Calculated properties

| Formula | Symmetry | Case | Method | Remark | Result |
|---|---|---|---|---|---|
| 5-layer stack of InSe in AbbA BccB CaaC BccB CaaC stacking | - | stacking sequence read from the bottom up, capital letters denote anions | r2SCAN+rVV10 | not checked against measurements | interlayer binding energy (per interface) 14.89 meV/Å²; electrostatic potential step (vacuum above minus below) -1.1 mV; out-of-plane 2D polarization (positive upward) -0.010 pC/m |
| cleavage of Si-O in Si(OH)$_{3}$-OB(OH)$_{2}$ (cluster model for borosilicate glass) by HF alongside HCl, in water | - | reactants plus 3 explicit H2O, preformed etchant complex conc. 1 M, associative mechanism | PBE0-D3(BJ)/SMD//B3LYP-D4 | this method missed its lab check | Gibbs energy of the reactant complex relative to the separated reactants (25 °C) 12.8 kJ/mol; Gibbs energy of the first transition state relative to the separated reactants (Si-F forms and H transfer, 25 °C) 54.4 kJ/mol; Gibbs energy of the first intermediate relative to the separated reactants (adduct, 25 °C) 27.3 kJ/mol; Gibbs energy of the second transition state relative to the separated reactants (H transfer, 25 °C) 34.8 kJ/mol; Gibbs energy of the second intermediate relative to the separated reactants (adduct, 25 °C) 28.2 kJ/mol; Gibbs energy of the third transition state relative to the separated reactants (Si-O breaks, 25 °C) 30.5 kJ/mol |
| HF on Al-terminated γ-TiAl(110) with 21.2 F nm⁻² preadsorbed | - | 1.37 nm² surface supercell | rev-vdW-DF2 | the surface itself rearranges; an adsorbed state may be short-lived; the layer has a lower arrangement that the search missed; may include a further rebuilding of the surface; the layer is metastable | F-H bond length within the adsorbate 0.96 Å |
| wurtzite AlN | P63mc | Mg on Al's site next to Si on Al's site, charge 0, atom: N with 1 Si at 1.73 Å, 2 Al at 1.89 to 1.91 Å and 1 Mg at 2.07 Å, 1.7 Å from the defect | PBEsol ΔSCF on r2SCAN geometries | such values missed their lab check | core-level N 1s binding-energy shift (relative to the perfect crystal) 0.16 eV |
| dissociation of adsorbed CH$_{2}$CCHC into adsorbed CH$_{2}$C and CHC on the Al-terminated Ni$_{2}$Al$_{3}$(10$\bar{1}$1) surface | - | - | rev-vdW-DF2 | not checked against measurements | reaction energy (each species adsorbed separately) 0.15 eV |
| gas-phase reaction Cr(CO)5(CNMe) → Cr(CO)5 + CNMe | - | CNMe: methyl isocyanide | a collision-limit estimate on ωB97M-V//PBE0-D3(BJ) | not checked against measurements | log10 of an upper bound on the high-pressure rate constant in s⁻¹ (200 °C) -1.4; log10 of an upper bound on the high-pressure rate constant in s⁻¹ (300 °C) 2.0; log10 of an upper bound on the high-pressure rate constant in s⁻¹ (400 °C) 4.4 |
| gaseous ScCl2(NHtBu)⁺ | - | doublet, rearranged, cation of: (tert-butylamido)dichloroscandium | ωB97X-D3(BJ) | - | zero-point energy 3.809 eV |
| Si$_{2}$H$_{6}$ on Ru(0001) with 3.1 Me-amd nm⁻² preadsorbed | - | 1.59 nm² cell, Me-amd: N,N'-dimethylacetamidinate | rev-vdW-DF2 | an adsorbed state may be short-lived; only a state on top of the layer, and a chemisorbed one may have been missed; it may split as it lands | net Bader charge on the adsorbate 0.00 e; work function change on adsorption 0.07 eV; highest harmonic wavenumber of the adsorbate 2175 cm-1 |
| cubic iridium | Fm$\bar{3}$m, No. 225 | foreign Co atom on the (111) crystal face, unreconstructed vicinal (332) surface, close-packed B-type steps (triangular microfacet), terrace width 12.5 Å, one Co atom per 8.1 Å of step length | RPBE on rescaled PBEsol geometries | the same calculation in r2SCAN+rVV10 missed its lab check | binding energy to the step (from its best terrace site to its best step site, positive if it gathers at steps) 0.29 eV; change in the step energy per length (on moving the Co from the terrace to the step) -35 meV/Å; log10 of the ratio of its best step site's occupancy to its best terrace site's (dilute Boltzmann estimate at 25 °C) 4.9; log10 of the ratio of its best step site's occupancy to its best terrace site's (dilute Boltzmann estimate at 200 °C) 3.1; log10 of the ratio of its best step site's occupancy to its best terrace site's (dilute Boltzmann estimate at 400 °C) 2.2 |
| elementary step SiH$_{3}$CH$_{3}$* → SiH$_{2}$CH$_{3}$* + H* on the Si termination of Mo$_{3}$Si(110) at 11.1 nm⁻² C precoverage | - | 1.35 nm² surface supercell | rev-vdW-DF2 | this method missed its lab check on clean surfaces' barriers; the layer has a lower arrangement that the search missed; the surface itself rearranges; counts from the reactant's rearranged layer; may include a further rebuilding of the surface; it binds differently on the clean surface | energy of the transition state less that on the clean surface, both relative to the gas 1.21 eV |
| reaction Rh(hfac)(CO)2* → Rh(CO)2* + hfac* on Rh(111) precovered with 2.5 I per nm² | - | 1.57 nm² cell, hfac: hexafluoroacetylacetonate | optB88-vdW//rev-vdW-DF2 | the same calculation in rev-vdW-DF2 missed its lab check on clean surfaces' barriers; the barrier may be too high, as the path starts above the reactants' lowest state; the clean surface's cell may differ in width | energy of the transition state less that on the clean surface, both relative to the gas 0.17 eV |
| B-niobium pentoxide | C2/c, No. 15 | platinum-for-niobium substitution (Pt$_{\mathrm{Nb}}$) | G₀W₀@r2SCAN + r2SCAN relaxation energies | spin-orbit coupling matters here, and is left out; less sure for a partly filled d or f shell; the host's gap is unsure; not converged with the cell's size; not checked against measurements | transition level above valence band (0/-1) 1.30 eV |
| reaction Sc(MeCp)3* → Sc(cyclo[C(CH2)CHCHCHCH])(MeCp)2* + H* on Al/Sc-terminated Al3Sc(111) precovered with 2.0 (MeCp) per nm² | - | 2.03 nm² surface supercell | harmonic transition-state theory on optB88-vdW//rev-vdW-DF2 | the same calculation in rev-vdW-DF2 missed its lab check on clean surfaces' barriers; the surface itself rearranges; any barrier to entering the layer is left out; may be too fast, as any rise to the separated fragments isn't counted | log10 of the reaction probability per collision from the gas (300 °C, if the layer doesn't block it) -2.8 |
| amorphous In-Ga-Zn-O (In:Ga:Zn = 1:1:4) | - | O atom (bonded to 2 In and 2 Zn; 2.39 Å from the defect) at an O vacancy with one H 4.2 Å away (charge -1; as H on metal; the missing O was bonded to 1 In and 3 Zn; the metals nearest to the vacant site are Ga at 1.5 Å, In at 1.8 Å, Zn at 2.5 Å, Zn at 2.6 Å and Zn at 3.3 Å) | LAK on r2SCAN geometries | such values missed their lab check; a learned potential made the glass; metals trap two of the electrons, and in HSE06 such forms are almost never as stable as charge +1 | quadrupole coupling C_Q of ¹⁷O -3.50 MHz |
| InGaZnO$_{4}$ (amorphous) | - | reaction In-O + HBr → In-Br + H-O of one molecule with one In-O bond, a single representative In–O bond, 2.08 Å, whose attacked In has 6 O nearest neighbours and whose leaving O has 2 Ga and 2 In at angles of 104°, 122° and 131° to it, after the reaction step | r2SCAN+rVV10 | a learned potential made the glass; other bonds change too; the molecule falls apart with no barrier; the attacked bond doesn't fully break | Bader charge of the attacked In 1.89 e; Bader charge of the leaving O -1.32 e; Bader charge of the molecule's Br -0.63 e; Bader charge of the transferred H 0.63 e |
| adsorbate-free Co(0001) | - | surface Co atom (bonded to 9 Co, and to N of the adsorbate; 0.2 Å above the adsorbate-free surface's top heavy atom) beside intact adsorbed 1,2,4-triazole, θ = 1.19 nm⁻² | r2SCAN ΔSCF on r2SCAN+rVV10 geometries | its lab check passed, but had no case like this; its calibration, in a metal, may not carry over; about the mean of a spin-split line | core-level Co 2p3/2 binding energy (from the Fermi level, calibrated to one measured line) 778.36 eV |
| surface reaction Al(CH$_{3}$)$_{2}$Cl(a) → Al(CH$_{3}$)Cl(a) + CH$_{3}$(a) on Al-terminated Al$_{3}$Ta(110) with Cl preadsorbed at 8.6 atoms nm⁻² | - | 1.4 nm² surface supercell | harmonic transition-state theory on RPBE//rev-vdW-DF2 | the surface itself rearranges; an adsorbed state may be short-lived; the layer has a lower arrangement that the search missed; may include a further rebuilding of the surface; no saddle, and the path may rise further; may be too fast, as any rise to the separated fragments isn't counted; the reactant is unbound in this method, so this means little | log10 of the forward rate constant in s⁻¹ (200 °C) 11.4; log10 of the forward rate constant in s⁻¹ (300 °C) 11.6; log10 of the forward rate constant in s⁻¹ (400 °C) 11.8 |
| a-Ga-Zn-O (cation ratio Ga:Zn = 1:1) | - | Ga atom (bonded to 4 O; 3.99 Å from the defect) at interstitial H (charge +1; as a hydroxyl; nearest metals Ga at 2.4 Å, Zn at 2.6 Å, Zn at 2.6 Å, Ga at 2.6 Å and Zn at 2.7 Å) | LAK on r2SCAN geometries | such values missed their lab check; a learned potential made the glass | quadrupole coupling C_Q of ⁷¹Ga 22.6 MHz |
| amorphous In-Ga-Zn oxide (In:Ga:Zn = 5:1:6) | - | In atom (bonded to 6 O; 3.68 Å from the defect) at an O vacancy holding one H (charge -1; as H on metal; the missing O was bonded to 2 In and 1 Ga; nearest metals Ga at 1.6 Å, In at 1.7 Å, In at 2.4 Å, Zn at 3.3 Å and Zn at 3.7 Å) | HSE06 on r2SCAN geometries | such values missed their lab check, which had only other elements; a learned potential made the glass; it may ionize in a larger cell; metals trap two of the electrons, and in HSE06 such forms are almost never as stable as charge +1 | quadrupole coupling C_Q of ¹¹⁵In -214 MHz |
| bare Ge(111), with adatoms and rest atoms (2×2) | - | recoil ejection of Ge from the surface, topmost Ge atom kicked along the outward surface normal, bonded by 4 Ge-Ge bonds, 1.66 nm² supercell, T = 0 K | DFT (r2SCAN) | - | mean length of its Ge-Ge bonds to the surface (before the kick) 2.63 Å |
| beta-gallium oxide | C2/m, No. 12 | titanium-vacancy pair (Ti$_{\mathrm{Ga}}$–V$_{\mathrm{O}}$), with the Ga site 6-coordinated by O (⟨d⟩ = 2.00 Å) and the O site 4-coordinated by Ga (⟨d⟩ = 2.01 Å), net spin moment 1 μ_B at q = +2, 0 μ_B at q = +1, q = +1 metastable | DFT (r2SCAN) | one charge is never the lowest (negative U); it has rearranged away from the named sites; the pair isn't bound at some charges; such energies were too low in their lab check | vertical photoionization energy (electron release from charge +1) 2.54 eV |
| aqueous-phase reaction of H2O with SiH(SiH$_{3}$)$_{2}$-SiH$_{3}$ (Si cluster model) that breaks the Si-Si bond | - | +2 explicit H2O, pure H2O, direct, no adduct | LC-ωPBE-D3(BJ)/SMD//B3LYP-D4 | this method missed its lab check; the change with temperature is unreliable | log10 of the Eyring rate per bond in s⁻¹ (80 °C, in pure water) -13.0; log10 of the Eyring rate per bond in s⁻¹ (160 °C, in pure water) -9.7 |
| gaseous YCl2(NMe2) | - | name: dichloro(dimethylamido)yttrium | G0W0@ωB97X-D3(BJ)//ωB97X-D3(BJ) | not checked against measurements | binding energy of occupied level 13 (counted from the highest, with levels of like energy grouped) 23.1 eV; binding energy of occupied level 14 (counted from the highest, with levels of like energy grouped) 23.6 eV; binding energy of occupied level 15 (counted from the highest, with levels of like energy grouped) 27.3 eV; binding energy of occupied level 16 (counted from the highest, with levels of like energy grouped) 33.1 eV |
| bare C54-TiSi2(001) | - | surface Si atom (bonded to 2 Si and 4 Ti, and to C of the adsorbate; 0.1 Å below the adsorbate-free surface's top heavy atom) beside intact adsorbed CF, coverage 0.64 per nm² | RPBE ΔSCF on r2SCAN+rVV10 geometries | its lab check passed, but had no case like this; the thin slab distorts; the surface is metastable, as it has a lower form; at best metastable, as a reacted form is lower | core-level Si 2p3/2 binding energy (from the Fermi level, calibrated to one measured line) 99.40 eV; core-level Si 2p3/2 binding-energy shift (relative to the substrate's own line) 0.32 eV |